Calculated properties

* cubic NiMo (Pm-3m, cubic), in the unit cell of WMo: DFT-PBE net spin moment 0.00 Bohr magnetons per atom
* hexagonal VC2 (P6/mmm, hexagonal), in the unit cell of VB2: DFT-PBE net spin moment 0.00 Bohr magnetons per atom
* Na2CuO2 (I4/mmm): DFT-PBEsol net spin moment 0.20 Bohr magnetons per atom
* cubic VWSi (F-43m, cubic): DFT-r2SCAN net spin moment 0.38 Bohr magnetons per atom
* Co3NiAl4 (Im-3m): DFT (LDA) net spin moment 0.00 Bohr magnetons per atom
* TiWCuNi (F-43m): DFT-PBE net spin moment 0.14 Bohr magnetons per atom
* antiperovskite Ni3CdC (Pm-3m), on the lattice of Ni3CdN: DFT (LDA) net spin moment 0.00 Bohr magnetons per atom
* tetragonal TiAg3 (I4/mmm, tetragonal): LAK net spin moment 0.23 Bohr magnetons per atom